Calculated properties

crystal; space group; theory; ħω_p [eV]; Fermi-surface rms average of v_F [×10⁵ m/s]; ρλ [×10⁻¹⁶ Ω m²]; smallest principal plasma frequency [eV]; maximum Drude plasma frequency [eV]; ρ × λ (best axis) [×10⁻¹⁶ Ω m²]
HfCuGe; Pnma; r2SCAN; 3.27; 4.02; 19.3; 2.90; 3.85; 14.2
CoRhAl2; P4/mmm; r2SCAN; 4.57; 7.57; 18.9; 4.08; 4.80; 17.0
LaNi10Si2; P4/nmm; r2SCAN; 2.09; 2.01; 25.3; 1.46; 2.35; 20.8
AlIn₄Mg₃; I4/mmm; r2SCAN; 8.31; 12.7; 9.54; 7.23; 8.81; 8.64